Calculated properties

crystal & space group & case & functional & remark & result \\
\hline
rutile SnO$_{2}$ & P4$_{2}$/mnm, tetragonal & N-vacancy pair ($\mathrm{N_{O}}$–$\mathrm{v_{O}}$), charge +2, spin 1/2, about C2v symmetry, nucleus: O with 3 Sn at 2.02 to 2.09 Å, 4.05 Å from the atom with the most spin, mean of 2 alike & HSE06 & - & isotropic hyperfine parameter a for ¹⁷O -0.57 MHz; anisotropic part b of the ¹⁷O hyperfine interaction (A∥ = a$_{iso}$ + 2b) 0.16 MHz; ¹⁷O quadrupolar coupling constant C$_{Q}$ 7.14 MHz; asymmetry parameter η 0.21; integrated spin magnetization in the atom's Voronoi volume 0.001 electrons; N$_{p}$↑ − N$_{p}$↓ in the atom's PAW sphere 0.001 electrons \\
θ-Al$_{2}$O$_{3}$ & C2/m, monoclinic & interstitial H atom, charge 0, spin 1/2, about Cs symmetry, nucleus: O with 3 Al at 1.77 to 1.87 Å, 2.21 Å from the atom with the most spin, mean of 2 alike & r2SCAN on HSE06 geometries & this charge is never the stable one; in a test radical the isotropic part was over 25% off the all-electron value & isotropic hyperfine parameter a for ¹⁷O -40.8 MHz; anisotropic part b of the ¹⁷O hyperfine interaction (A∥ = a$_{iso}$ + 2b) -7.60 MHz \\
c-In$_{2}$O$_{3}$ & - & Mg-vacancy pair ($\mathrm{Mg_{In}}$–$\mathrm{v_{O}}$), charge +2, spin 1/2, on the In site with 6 O at a mean 2.19 Å, about C1 symmetry, nucleus: O with 1 Mg at 2.03 Å and 2 In at 2.26 to 2.27 Å, with the most spin & r2SCAN on HSE06 geometries & in a test radical the isotropic part was over 25% off the all-electron value & isotropic hyperfine parameter a for ¹⁷O -79.9 MHz; anisotropic part b of the ¹⁷O hyperfine interaction (A∥ = a$_{iso}$ + 2b) -85.4 MHz \\
sinoite (Si$_{2}$N$_{2}$O) & - & B-for-Si substitution, charge 0, spin 1/2, about C1 symmetry, nucleus: O with 2 Si at 1.62 to 1.64 Å, 2.77 Å from the atom with the most spin & HSE06 & - & isotropic hyperfine parameter a for ¹⁷O -3.60 MHz; anisotropic part b of the ¹⁷O hyperfine interaction (A∥ = a$_{iso}$ + 2b) -4.12 MHz; ¹⁷O quadrupolar coupling constant C$_{Q}$ -5.56 MHz; asymmetry parameter η 0.15; integrated spin magnetization in the atom's Voronoi volume 0.021 electrons; PAW-sphere s spin population of the atom 0.001 electrons \\
alpha-quartz SiO$_{2}$ & - & interstitial H atom, charge 0, spin 1/2, about C2 symmetry, nucleus: O with 2 Si at 1.61 Å, 2.31 Å from the atom with the most spin, mean of 2 alike & HSE06 & this charge is never the stable one & isotropic hyperfine parameter a for ¹⁷O -30.9 MHz; anisotropic part b of the ¹⁷O hyperfine interaction (A∥ = a$_{iso}$ + 2b) -4.44 MHz; ¹⁷O quadrupolar coupling constant C$_{Q}$ -5.54 MHz; asymmetry parameter η 0.14; integrated spin magnetization in the atom's Voronoi volume 0.025 electrons; PAW-sphere s spin population of the atom 0.004 electrons \\
m-HfO$_{2}$ & - & Fe-for-Hf substitution, charge 0, spin 2, about C1 symmetry, nucleus: O with 1 Fe at 2.03 Å and 3 Hf at 2.18 to 2.30 Å, 2.03 Å from the atom with the most spin & PBEsol on HSE06 geometries & the ground state is unsure & isotropic hyperfine parameter a for ¹⁷O -3.26 MHz; anisotropic part b of the ¹⁷O hyperfine interaction (A∥ = a$_{iso}$ + 2b) 1.11 MHz; ¹⁷O quadrupolar coupling constant C$_{Q}$ -3.63 MHz; integrated spin magnetization in the atom's Voronoi volume 0.022 electrons \\
monoclinic ZrO2 & P21/c & As on Zr's site, charge 0, spin 1/2, about C1 symmetry, nucleus: O with 1 As at 2.15 Å and 3 Zr at 2.18 to 2.33 Å, 2.15 Å from the atom with the most spin & DD-PBE0 on HSE06 geometries & this charge is never the stable one & isotropic hyperfine parameter a for ¹⁷O -56.4 MHz; anisotropic part b of the ¹⁷O hyperfine interaction (A∥ = a$_{iso}$ + 2b) -27.8 MHz; ¹⁷O quadrupolar coupling constant C$_{Q}$ -3.87 MHz; integrated spin magnetization in the atom's Voronoi volume 0.175 electrons \\
anatase TiO2 & I41/amd & Mg on Ti's site, charge -1, spin 1/2, about C2v symmetry, nucleus: O with 2 Ti at 2.07 Å and 1 Mg at 2.18 Å, with the most spin & DD-PBE0 on HSE06 geometries & this charge is never the stable one & isotropic hyperfine parameter a for ¹⁷O -41.8 MHz; anisotropic part b of the ¹⁷O hyperfine interaction (A∥ = a$_{iso}$ + 2b) -126 MHz; ¹⁷O quadrupolar coupling constant C$_{Q}$ -14.2 MHz; integrated spin magnetization in the atom's Voronoi volume 0.859 electrons \\
HfZrO$_{4}$ & Pc, monoclinic & Si-for-Hf substitution, polar orthorhombic phase, Hf and Zr in alternate (001) planes, charge -1, spin 1/2, about C1 symmetry, nucleus: O with 2 Zr at 2.06 to 2.14 Å and 1 Hf at 2.09 Å, 2.8 Å from the atom with the most spin & HSE06 & - & isotropic hyperfine parameter a for ¹⁷O -24.9 MHz; anisotropic part b of the ¹⁷O hyperfine interaction (A∥ = a$_{iso}$ + 2b) -3.52 MHz; ¹⁷O quadrupolar coupling constant C$_{Q}$ 1.45 MHz; asymmetry parameter η 0.88; integrated spin magnetization in the atom's Voronoi volume 0.041 electrons; PAW-sphere s spin population of the atom 0.003 electrons \\
wurtzite ZnO & P6$_{3}$mc, hexagonal & Cu-vacancy pair ($\mathrm{Cu_{Zn}}$–$\mathrm{v_{Zn}}$), charge -2, spin 1/2, about Cs symmetry, nucleus: O with 1 Cu at 1.92 Å and 3 Zn at 1.94 to 1.98 Å, 1.92 Å from the atom with the most spin & r2SCAN on HSE06 geometries & in a test radical the isotropic part was over 25% off the all-electron value & isotropic hyperfine parameter a for ¹⁷O -14.3 MHz; anisotropic part b of the ¹⁷O hyperfine interaction (A∥ = a$_{iso}$ + 2b) -9.16 MHz \\
InGaZnO$_{4}$ & P2/m, monoclinic & Al-O pair ($\mathrm{Al_{Zn}}$–$\mathrm{O_{i}}$), Ga and Zn ordered in rows, charge 0, spin 1/2, about C1 symmetry, nucleus: O with 1 Al at 1.79 Å, 1 Ga at 1.82 Å and 1 O at 2.05 Å, part of the defect and with the most spin & r2SCAN on HSE06 geometries & this charge is never the stable one; in a test radical the isotropic part was over 25% off the all-electron value & isotropic hyperfine parameter a for ¹⁷O -89.9 MHz; anisotropic part b of the ¹⁷O hyperfine interaction (A∥ = a$_{iso}$ + 2b) -84.5 MHz \\
rutile GeO$_{2}$ & - & N-vacancy pair ($\mathrm{N_{O}}$–$\mathrm{v_{O}}$), charge +2, spin 1/2, about C2v symmetry, nucleus: O with 3 Ge at 1.87 to 1.93 Å, 2.77 Å from the atom with the most spin, mean of 4 alike & DD-PBE0 on HSE06 geometries & - & isotropic hyperfine parameter a for ¹⁷O -0.65 MHz; anisotropic part b of the ¹⁷O hyperfine interaction (A∥ = a$_{iso}$ + 2b) -1.73 MHz; ¹⁷O quadrupolar coupling constant C$_{Q}$ 7.61 MHz; integrated spin magnetization in the atom's Voronoi volume 0.007 electrons \\
diamond cubic Si & Fd-3m, cubic & N-O pair ($\mathrm{N_{Si}}$–$\mathrm{O_{i}}$), charge 0, spin 1/2, about C1 symmetry, nucleus: O with 2 Si at 1.62 to 1.64 Å, part of the defect, 3.65 Å from the atom with the most spin & r2SCAN on HSE06 geometries & in a test radical the isotropic part was over 25% off the all-electron value & isotropic hyperfine parameter a for ¹⁷O -2.39 MHz; anisotropic part b of the ¹⁷O hyperfine interaction (A∥ = a$_{iso}$ + 2b) -0.81 MHz \\